First-principles data

crystal, space group, functional, V/N [A^3/atom]
layered LiNiO2, R-3m, PBEsol, 8.2